Computed values

PBE run on TiB (space group Pnma), N substituting for B, 1 in 16 finished: density of states within about 0.4 eV of the Fermi level = 0.505 states/eV per atom
PBEsol run on ThCd2 (space group P6/mmm), (11-20) surface, 10.0 Å film finished: surface energy = 1.12 J/m²
LDA (VWN) run on TaNi3 (space group Pmmn), (001) surface, 13.5 Å film finished: calculated band gap = 0.00 eV
PBE run on LaAu2Si2 (space group I4/mmm), (100) slab, 6.6 Å film finished: density of states within about 0.2 eV of the Fermi level = 0.520 states/eV per atom
PBEsol run on CaMnSi (space group P4/nmm), (100) surface, 9.7 Å film finished: density of states within about 0.2 eV of the Fermi level = 0.733 states/eV per atom, spin polarisation near the Fermi level = -10.81 %, largest spin moment on one atom = 2.229 μB
PBE run on ε-Ag3Sn, (100) slab, 7.2 Å film finished: density of states within about 0.2 eV of the Fermi level = 0.303 states/eV per atom
rev-vdW-DF2 run on rhombohedral graphite (C), two-dimensional (2D) nanosheet, 3 layers (remark: without LO-TO splitting) finished: highest zone-center phonon = 1565 cm⁻¹
PBE run on Ag3Sb (space group Pmmn), point defect V_Ag⁰ (site 1 of 2), 32-atom cell finished: density of states within about 0.4 eV of the Fermi level = 0.261 states/eV per atom
PBE run on TiNbAl6 (space group C2/m), point defect In_Al (next to 8 Al, 1 Nb and 3 Ti), 1 in 18 (remark: doubtful: it includes the strain energy of another functional's geometry) finished: substitution energy = 0.86 eV
r2SCAN run on AgSbS3 (space group C2/m) (remark: doubtful) finished: hole mass (harmonic mean over directions) = 2.382 m_e
r2SCAN+D3(BJ)-ATM run on SnGe3Si2N8 (space group Pm) finished: calculated widest gap near the Fermi level = 2.739 eV, calculated gap between filled and empty levels = 2.739 eV
r2SCAN run on Bi4Te5S, two-dimensional (2D) nanosheet (remark: doubtful) finished: ionization energy = 5.62 eV
PBEsol run on TiNbCN (space group P4/mmm), (110) slab, 8.7 Å film finished: surface energy = 1.58 J/m²
PBE run on NbMoAl10 (space group P312), point defect In_Al (site 4 of 5), 1 in 30 finished: lattice constant a = 4.989 Å, lattice constant c = 8.992 Å, mean distance from the doped site to its 12 nearest neighbours = 2.892 Å, change in volume per atom = 1.576 %
PBEsol run on Ir2PdNiSi2Ge2 (space group Pm) finished: volume = 14.4 Å³ per atom
PBE run on TiPtSi2 (space group Pmn21) (remark: doubtful: it includes the strain energy of another functional's geometry) finished: formation energy = -0.56 eV per atom